| Crystal | Symmetry | Case | Method | Remark | Magnetic moment [μB per atom] | observed |
|---|---|---|---|---|---|---|
| Fe4CoNi | P2/m | - | LDA | - | 2.08 | - |
| RuCo2Ag | P3m1 | - | PBEsol | - | 0.73 | - |
| tetragonal CrV3 | P4/mmm, tetragonal | at the lattice parameters of Ta3Cr | PBEsol | - | 0.04 | - |
| Na2FeO2 | P-3m1 | - | r²SCAN | not the ground state | 0.94 | - |
| orthorhombic Hf3InV2 | Cmmm, orthorhombic | - | PBEsol | - | 0.50 | - |
| tetragonal Co2CrSe4 | P-42m, tetragonal | - | rVV10+SOC | - | 0.29 | - |
| MnCoZn4 | P4/mmm | -1% uniaxial strain along [100] | PBEsol | - | 0.42 | - |
| tetragonal AuNi5 | P4/mmm, tetragonal | - | r²SCAN | - | 0.60 | - |
| tetragonal Co2In3Ni | P4/mmm, tetragonal | - | LDA | - | 0.16 | - |
| cubic CoMnTe | F-43m, cubic | ε_[111] = +3%, uniaxial | LDA | - | 1.33 | - |
| full-Heusler Co2GaHf | - | - | HSE12 | - | 0.79 | saturation moment per atom = 0.135 μB (L2_1) |
| orthorhombic Ge2LaMn2N | Cmmm, orthorhombic | (001) plane strained biaxially by +2% | optB86b-vdW | - | 0.00 | - |
| B20 MnSi | P213 | +0.75% biaxial strain in the (001) plane | PBEsol | - | 0.47 | unstrained MnSi (P213): saturation moment per atom = 0.2 μB (below Curie temperature) |
| CoNi4 | Immm | - | LDA | - | 0.81 | - |
| Gd3ScO | Pm-3m | at 3 GPa | HISS | not the ground state | 4.96 | - |
| monoclinic S2Se4V2Zr | C2, monoclinic | - | r²SCAN+rVV10 | - | 0.24 | - |